m-hafnium dioxide, hydrogen–carbon complex (Hᵢ–C_O), on the O site with 3 Hf neighbours at a mean 2.08 Å, net spin 0 μB at charge +3 and 1 μB at charge +2, in a metastable form at charge +2 by DD-r²SCAN (remark: it has rearranged away from the named sites; one charge is never the lowest (negative U); the carrier changes its orbital on the way; such barriers missed their lab check, and real ones can be far lower) → E_b (Marcus), electron capture, q = +3 0.03 eV